Computed values

- Mg2ZnSi2 in P2/c: DFT (PBEsol) average Si-site bond length (9 nearest neighbors) 2.800 Å
- GeSe, two-dimensional (2D) nanosheet, -2% biaxial strain in its plane: DFT (PBEsol) calculated direct gap Eg,dir 0.681 eV
- MnNi2Ge2 in Cmcm: SCAN (remark: doubtful) electronic DOS in a window of about ±0.2 eV centered on the Fermi energy 1.246 states/eV per atom
- scheelite-type NaReO4, +3.6% biaxial strain in the (001) plane, other dimensions held: WC energy relative to the unstrained structure 6.814 meV per atom, average in-plane stress (σxx + σyy)/2 (tensile > 0) 1.990 GPa
- NaAuBr2 in R-3m, at 0.5 GPa: DFT (PBEsol) mean atomic volume 24.0 Å3/atom
- NiAs-type NiTe in P63/mmc, -2% uniaxial strain along [0001]: r2SCAN meta-GGA electronic DOS in a window of about ±0.2 eV centered on the Fermi energy 0.582 states/eV per atom
- AgCuNiIn in No. 216: DFT (PBE) E_f 0.06 eV per atom
- Mn2Ni4HgGe in No. 166: r2SCAN meta-GGA (remark: doubtful: it includes the strain energy of another functional's geometry) E_f -0.15 eV per atom
- tetragonal BaTiO3 in P4mm: DFT (PBEsol) calculated VBM–CBM gap 1.84 eV; vs experiment: band gap = 3.1 eV (bulk)
- Cd2TeS in No. 123: DFT (PBEsol) lowest q = 0 optical phonon frequency ν_opt (minus sign if imaginary) -56.48 cm-1
- Sr2ZrRuO6 in No. 123, started as P4/mmm: MACE-MPA-0 (machine-learned potential) mean atomic volume 13.8 Å3/atom
- LaInN2 in P4/mmm, at 12 GPa: DFT (PBEsol) calculated VBM–CBM gap 0.00 eV